{"compound": "copper aluminum ditelluride", "space_group": "P3m1, No. 156", "system": "(0001) in-plane biaxial strain of -0.5%", "experimental value": "unstrained CuAlTe2 (chalcopyrite, I-42d): density = 5.47 g/cm³ (298 K)", "method": "PBEsol", "a-axis lattice constant [angstrom]": 4.215, "c [angstrom]": 6.984, "ρ [g/cm3]": 5.343, "average distance from each atom to its closest neighbor [angstrom]": 2.545, "shortest Te–neighbor distance in the first coordination shell [angstrom]": 2.511, "maximum first-shell Te–neighbour separation r_max [angstrom]": 2.717}
{"compound": "AlGaNa2O4", "space_group": "C2/m, No. 12", "method": "PBEsol", "a-axis lattice constant [angstrom]": 10.78, "unit-cell edge length b [angstrom]": 2.931, "c [angstrom]": 5.087, "ρ [g/cm3]": 4.323, "average distance from each atom to its closest neighbor [angstrom]": 2.056, "β (conventional cell) [degrees]": 99.09}
{"compound": "CaCuMgO3", "space_group": "Imm2, No. 44", "system": "4 GPa", "method": "PBEsol", "a-axis lattice constant [angstrom]": 3.022, "unit-cell edge length b [angstrom]": 3.717, "c [angstrom]": 11.51, "ρ [g/cm3]": 4.518, "average distance from each atom to its closest neighbor [angstrom]": 1.960, "shortest Cu–neighbor distance in the first coordination shell [angstrom]": 1.863}
{"compound": "MgCd2ZnS4", "space_group": "P3m1", "system": "+1% uniaxial strain along [1-100]", "method": "r2SCAN", "a-axis lattice constant [angstrom]": 4.054, "c [angstrom]": 13.19, "ρ [g/cm3]": 3.945, "average distance from each atom to its closest neighbor [angstrom]": 2.441, "shortest Zn–neighbor distance in the first coordination shell [angstrom]": 2.333, "maximum first-shell Zn–neighbour separation r_max [angstrom]": 2.439}
{"compound": "Mo3NbS7Se", "space_group": "P3m1, No. 156", "system": "(0001) in-plane biaxial strain of -0.5%", "method": "PBE+D3(BJ)", "a-axis lattice constant [angstrom]": 3.186, "c [angstrom]": 24.17, "ρ [g/cm3]": 5.347, "average distance from each atom to its closest neighbor [angstrom]": 2.423, "shortest Nb–neighbor distance in the first coordination shell [angstrom]": 2.440, "maximum first-shell Nb–neighbour separation r_max [angstrom]": 2.442}
{"compound": "Hf3Zr3N4", "space_group": "Cm", "method": "PBEsol", "a-axis lattice constant [angstrom]": 15.64, "unit-cell edge length b [angstrom]": 3.211, "c [angstrom]": 5.561, "ρ [g/cm3]": 10.36, "average distance from each atom to its closest neighbor [angstrom]": 2.254, "β (conventional cell) [degrees]": 96.83}
{"compound": "1T-PtSSe", "method": "PBE+D3(BJ)", "a-axis lattice constant [angstrom]": 3.677, "c [angstrom]": 4.702, "ρ [g/cm3]": 9.231, "average distance from each atom to its closest neighbor [angstrom]": 2.450, "shortest Pt–neighbor distance in the first coordination shell [angstrom]": 2.428, "maximum first-shell Pt–neighbour separation r_max [angstrom]": 2.496}
{"compound": "Ga2AlP3", "space_group": "I-4m2", "system": "at 8 GPa", "method": "PBE", "a-axis lattice constant [angstrom]": 3.787, "c [angstrom]": 16.04, "ρ [g/cm3]": 3.745, "average distance from each atom to its closest neighbor [angstrom]": 2.316, "shortest Ga–neighbor distance in the first coordination shell [angstrom]": 2.317, "maximum first-shell Ga–neighbour separation r_max [angstrom]": 2.320}